bixbyite In2O3 (space group Ia-3), interstitial Mg, charge +2 by HSE06 => Mg self-force constant along the softest principal axis 10.5 eV/Å², intermediate principal on-site spring constant k<sub>mid</sub> of magnesium 10.5 eV/Å², Mg self-force constant along the stiffest principal axis 12.1 eV/Å²
F in place of one Ru atom in the top plane of the Ru(0001) surface, F relaxes off the site by rev-vdW-DF2 => vertical offset of F above the highest atoms of the clean substrate 1.39 Å, off-site relaxation distance of fluorine 2.15 Å, r(F–nearest Ru) 2.10 Å, Bader charge on F -0.63 e, maximum displacement of the host atoms 0.08 Å
gaseous Mo(NtBu)2H2, name: bis(tert-butylimido)dihydridomolybdenum by ωB97M-V//ωB97X-D3(BJ) (remark: not checked against measurements) => vertical IE 8.90 eV, IE_ad 8.23 eV, E(neutral) − E(anion) with both at the neutral equilibrium geometry 0.85 eV, adiabatic electron affinity 1.41 eV, VDE (anion) 1.95 eV
AlN(10-10), with one OH on each top Al and one H on each top N, surface N atom (bonded to 4 Al; 2.6 Å below the surface's top heavy atom; one of 6 alike) by HSE06 ΔSCF on r2SCAN+rVV10 geometries (remark: its lab check passed, but had no case like this; the surface is metastable, as it has a lower form) => N 1s core ionization energy (vacuum-level reference, calibrated using one measured peak) 401.98 eV, N 1s BE shift from the substrate signal 0.08 eV